Computed values

Within r2SCAN+rVV10, the reaction O-H* + [Cu(iPr-amd)]2 → O-Cu2(iPr-amd)* + HiPr-amd (first ligand exchange; iPr-amd = N,N'-diisopropylacetamidinato) on α-cristobalite SiO2(101) with 4.9 single silanols per nm² (1.63 nm² cell) is found to have a calculated initial band gap E$_{g}$ of the thin slab with its surface states of 6.71 eV, a calculated gap between the highest occupied and lowest unoccupied levels of the thin slab at the transition state (surface states included) of 2.53 eV and a calculated thin-slab E$_{g}$ including surface states after reaction and desorption of any gaseous byproduct of 3.43 eV.
The etch step (*Ge)Ge(OH)3 + H2O(g) → *GeH + Ge(OH)4(g) (H2O breaking the last Ge-Ge back bond; once the site has reacted with 2 H2O) on Ge(100)(2×1) with two H atoms per dimer (one on each Ge) (simulation box with 1.28 nm² in-plane area) was studied in HSE06-D3(BJ)//r2SCAN+rVV10 (remark: its k-points omit Γ, so the gap may be too wide; may include the relief of strain in an etched pit), where its calculated band gap E$_{g}$ of the thin slab after reaction (surface states included, any gas-phase product removed) equals 1.88 eV, its highest occupied eigenvalue of the reacted slab, referenced to the vacuum level, with no gas-phase products present equals -5.14 eV and its slab LUMO energy vs. vacuum after reaction, with any gas-phase product removed equals -3.26 eV.
Within r2SCAN+rVV10, the reaction Si-H* + Al2Me6 → Si-Al2Me5* + CH4 (ligand exchange on a hydrogen-ended surface) on Si(100)-(2×1) with a monolayer of hydrogen (one H on every dimerized Si) (simulation box cross-sectional area: 1.18 nm2) (remark: its k-points omit Γ, so the gap may be too wide) is found to have a calculated initial band gap E$_{g}$ of the thin slab with its surface states of 1.69 eV, a calculated gap between the highest occupied and lowest unoccupied levels of the thin slab at the transition state (surface states included) of 1.69 eV and a calculated thin-slab E$_{g}$ including surface states after reaction and desorption of any gaseous byproduct of 1.70 eV.
The reaction N-Ta(NtBu)(NEt2)2* + N2H4 → N-Ta(NtBu)(NEt2)(NHNH2)* + HNEt2 (co-reactant's ligand exchange; following N-H* + Ta(NtBu)(NEt2)3 → N-Ta(NtBu)(NEt2)2* + HNEt2; the grafted Ta is bonded to one NH of the surface) on (0001) surface of β-Si$_{3}$N$_{4}$ covered with NH$_{2}$ (6.0 nm⁻²) and NH (6.0 nm⁻²) (simulation box cross-sectional area: 1.50 nm2) was studied in HSE06-D3(BJ)//r2SCAN+rVV10, where its calculated initial band gap E$_{g}$ of the thin slab with its surface states equals 4.08 eV, its E$_{HOMO}$ (slab, vs. vacuum, before reaction) equals -4.87 eV, its slab ε$_{LUMO}$ referenced to the vacuum level (before reaction) equals -0.79 eV, its calculated gap between the highest occupied and lowest unoccupied levels of the thin slab at the transition state (surface states included) equals 4.09 eV, its calculated thin-slab E$_{g}$ including surface states after reaction and desorption of any gaseous byproduct equals 4.17 eV and its E$_{HOMO}$ (slab, vs. vacuum, after reaction, any gas product removed) equals -5.06 eV.